When LiYUS₄ (Imma) is calculated with r2SCAN+rVV10, the formation energy from the elements is -1.94 eV/atom. When Y₆BiSb₃Se₂ (C2/m) is calculated with r2SCAN+rVV10, the interband ε2 averaged over 800–2500 nm is 3.1. We ran r²SCAN on Hf₂Pd₉Zn (P4/mmm) and found that its formation energy from the elements is -0.72 eV/atom. When CaMg₇Si₈O₂₄ (P1) is calculated with r²SCAN, the formation energy from the elements is -3.09 eV/atom. We ran r2SCAN+SOC on Rb₂CeCl₈ (C2/m) and found that its valence-band spin-splitting energy is 0.00 meV, its valence-band spin-splitting constant is 0.00 eV Å, its spin-splitting energy ΔE (CB) is 0.00 meV and its conduction-band spin-splitting coefficient α is 0.00 eV Å. When PdPt₆Sb (P4/mmm) is calculated with r²SCAN, the formation energy from the elements is -0.09 eV/atom. We ran r²SCAN on MoGa4 (Im-3m) and found that its electronic DOS at the Fermi energy is 0.042 per eV per atom. We ran r2SCAN+U shifted to the HSE06 gap on CsSr₂Cr₂F₁₁ (I4/mmm) and found that its photon energy at which the direct absorption coefficient reaches 1 μm⁻¹ is 6.88 eV, its calculated excess of the optical onset over the energy gap is 0.93 eV, its photon energy at which the direct absorption coefficient reaches 10 μm⁻¹ is 6.91 eV, its optical absorption coefficient for vertical transitions at a wavelength of 589 nm is 0.00 per μm and its theoretical maximum power conversion efficiency of a 0.5 μm thick solar cell from direct absorption is 0.0 %.